## amorphous Ga-Zn oxide (Ga:Zn = 1:2), O atom (bonded to 2 Ga and 2 Zn; to 1 Ga and 2 Zn without the defect; 3.75 Å from the defect) at an O vacancy (charge +2; the missing O was bonded to 1 Ga and 2 Zn; nearest metals Ga at 1.9 Å, Zn at 2.6 Å, Zn at 3.0 Å, Ga at 3.0 Å and Zn at 3.6 Å)
DFT (r2SCAN) results
remark: such values missed their lab check; a learned potential made the glass
C_Q (e²qQ/h) of ¹⁷O: 2.92 MHz
η_Q: 0.83

## amorphous oxide with a metal composition of In:Ga:Zn = 2:1:3, O atom (neighbours Ga at 1.89 Å (which has 5 O), Zn at 2.07 Å (4 O), In at 2.13 Å (5 O); 2.5 Å from the defect) at interstitial H (charge -1; as H on metal; nearest metals In at 1.8 Å, Ga at 1.9 Å, Zn at 2.5 Å, Zn at 3.2 Å and In at 3.3 Å)
HSE06 on r²SCAN geometries results
remark: such values missed their lab check; a learned potential made the glass; usually not the lowest form at this charge; includes a lasting rearrangement of the glass
C_Q (e²qQ/h) of ¹⁷O: 5.38 MHz
η_Q: 0.68

## amorphous oxide with a metal composition of In:Ga:Zn = 5:1:6, O atom (bonded to 4 In; 2.67 Å from the defect) at an O vacancy holding one H (charge -1; as H on metal; the missing O was bonded to 2 In and 2 Zn; nearest metals Zn at 2.0 Å, In at 2.0 Å, Zn at 2.2 Å, In at 2.4 Å and Zn at 3.1 Å)
DFT (r2SCAN) results
remark: such values missed their lab check; a learned potential made the glass; it may ionize in a larger cell; metals trap two of the electrons, and in HSE06 such forms are almost never as stable as charge +1
C_Q (e²qQ/h) of ¹⁷O: -2.12 MHz
η_Q: 0.10

## amorphous In-Zn oxide (In:Zn = 1:3), O atom (bonded to 1 In and 3 Zn at 2.00 to 2.06 Å), defect-free, quenched sample 7
r²SCAN with semicore states results
remark: such values missed their lab check; a learned potential made the glass
C_Q (e²qQ/h) of ¹⁷O: 2.58 MHz

## gallium zinc oxide (amorphous, 1 Ga per 5 Zn), O atom (bonded to 1 Ga and 3 Zn; 2.81 Å from the defect) at an O vacancy holding one H (charge +1; as H on metal; the missing O was bonded to 1 Ga and 2 Zn; nearest metals Ga at 1.8 Å, Zn at 1.9 Å, Zn at 2.4 Å, Zn at 3.3 Å and Zn at 3.6 Å)
DFT (r2SCAN) results
remark: such values missed their lab check; a learned potential made the glass
C_Q (e²qQ/h) of ¹⁷O: 2.70 MHz
η_Q: 0.36

## indium gallium oxide (amorphous, 3 In per 1 Ga), O atom (bonded to 4 In at 2.04 to 2.32 Å), melt-quench model no. 8, without defects
r²SCAN with semicore states results
remark: such values missed their lab check; a learned potential made the glass
C_Q (e²qQ/h) of ¹⁷O: -3.26 MHz

## amorphous In-Zn oxide (In:Zn = 1:2), O atom (bonded to 2 In and 2 Zn; 2.74 Å from the defect) at an O vacancy holding one H (charge -1; as H on metal; the missing O was bonded to 4 Zn; nearest metals Zn at 1.8 Å, Zn at 1.8 Å, Zn at 2.0 Å, Zn at 2.1 Å and Zn at 2.9 Å)
LAK on r²SCAN geometries results
remark: such values missed their lab check; a learned potential made the glass; it may ionize in a larger cell; metals trap two of the electrons, and in HSE06 such forms are almost never as stable as charge +1
C_Q (e²qQ/h) of ¹⁷O: 1.01 MHz

## amorphous oxide with a metal composition of In:Ga:Zn = 1:1:4, O atom (bonded to 2 Ga and 1 Zn; 2.97 Å from the defect) at an O vacancy with one H 2.1 Å away (charge -1; as H on metal; the missing O was bonded to 1 Ga and 2 Zn; the metals nearest to the vacant site are Ga at 1.5 Å, Zn at 1.6 Å, Zn at 1.9 Å, Ga at 3.3 Å and Zn at 3.4 Å)
LAK on r²SCAN geometries results
remark: such values missed their lab check; a learned potential made the glass; it may ionize in a larger cell; metals trap two of the electrons, and in HSE06 such forms are almost never as stable as charge +1
C_Q (e²qQ/h) of ¹⁷O: 4.20 MHz

## In2O3 with an amorphous structure, O atom (bonded to 4 In at 2.10 to 2.26 Å), melt-quench model no. 5, without defects
LAK on r²SCAN geometries results
remark: such values missed their lab check; a learned potential made the glass
C_Q (e²qQ/h) of ¹⁷O: -1.13 MHz

## amorphous oxide with a metal composition of In:Ga:Zn = 1:2:1, O atom (bonded to 1 In, 2 Ga and 1 Zn; 3.21 Å from the defect) at an O vacancy (charge 0; the missing O was bonded to 1 In and 2 Ga; nearest metals Ga at 1.6 Å, Ga at 1.6 Å, In at 2.9 Å, Ga at 3.1 Å and Zn at 3.1 Å)
DFT (r2SCAN) results
remark: such values missed their lab check; a learned potential made the glass
C_Q (e²qQ/h) of ¹⁷O: 1.52 MHz
η_Q: 0.78

## amorphous In-Ga-Zn oxide (In:Ga:Zn = 10:1:1), O atom (bonded to 4 In at 2.11 to 2.17 Å), defect-free, quenched sample 7
r²SCAN with semicore states results
remark: such values missed their lab check; a learned potential made the glass
C_Q (e²qQ/h) of ¹⁷O: -1.19 MHz

## indium zinc oxide (amorphous, 1 In per 1 Zn), O atom (bonded to 4 In; 3.59 Å from the defect) at interstitial H (charge -1; as a hydroxyl; nearest metals In at 2.6 Å, Zn at 2.6 Å, In at 2.6 Å, In at 2.9 Å and Zn at 2.9 Å)
DFT (r2SCAN) results
remark: such values missed their lab check; a learned potential made the glass; metals trap two of the electrons, and in HSE06 such forms are almost never as stable as charge +1; includes a lasting rearrangement of the glass
C_Q (e²qQ/h) of ¹⁷O: -1.95 MHz
η_Q: 0.50

## gallium zinc oxide (amorphous, 5 Ga per 1 Zn), O atom (bonded to 3 Ga at 1.86 to 1.90 Å) (the 3rd highest in coupling of 3 such), melt-quench model no. 7, without defects
r²SCAN with semicore states results
remark: such values missed their lab check; a learned potential made the glass
C_Q (e²qQ/h) of ¹⁷O: 5.63 MHz

## indium zinc oxide (amorphous, 5 In per 1 Zn), O atom (bonded to 3 In at 2.06 to 2.15 Å), melt-quench model no. 3, without defects
r²SCAN with semicore states results
remark: such values missed their lab check; a learned potential made the glass
C_Q (e²qQ/h) of ¹⁷O: 5.12 MHz

## amorphous In-Ga-Zn oxide (In:Ga:Zn = 2:1:2), O atom (bonded to 2 Ga and 2 Zn; 2.37 Å from the defect) at interstitial H (charge -1; as H on metal; nearest metals Zn at 1.6 Å, Ga at 1.8 Å, In at 2.8 Å, In at 3.1 Å and In at 3.3 Å)
DFT (r2SCAN) results
remark: such values missed their lab check; a learned potential made the glass; usually not the lowest form at this charge; the sign means little, as η is near 1
C_Q (e²qQ/h) of ¹⁷O: -3.24 MHz
η_Q: 0.95

## amorphous In-Ga-Zn oxide (In:Ga:Zn = 2:3:1), O atom (bonded to 1 Ga and 3 Zn; 3.38 Å from the defect) at interstitial H (charge +1; as a hydroxyl; nearest metals Ga at 2.5 Å, Ga at 2.6 Å, Ga at 2.6 Å, Zn at 2.7 Å and In at 2.8 Å)
HSE06 on r²SCAN geometries results
remark: such values missed their lab check; a learned potential made the glass
C_Q (e²qQ/h) of ¹⁷O: -1.45 MHz